DFT results

r2SCAN+rVV10 predicts that the reaction O-H* + Ru(PhEt)(Et-chd) → O-Ru(PhEt)(Et-chd·H)* (Ru(PhEt)(Et-chd) = (1-ethyl-1,4-cyclohexadiene)(ethylbenzene)ruthenium) at a full inhibitor layer of butylphosphonic acid (bound by BuPO3H2 + OH* → PC4H10O3* + H2O; 0.7 per nm²) on SiOCH, modeled as methylated amorphous SiO2 with 2.8 Si-CH3 and 1.4 OH per nm² (lateral cell area: 1.45 nm²) (remark: one patch of a glass that a learned potential made; the slab may have a lower form) has an interatomic distance between the reacting hydrogen and carbon atoms at the transition state of 1.15 Å, an interatomic distance between the reacting ruthenium and oxygen atoms at the transition state of 2.80 Å, an interatomic distance between the reacting oxygen and hydrogen atoms at the transition state of 1.73 Å and an interatomic distance between the reacting ruthenium and carbon atoms at the transition state of 2.43 Å.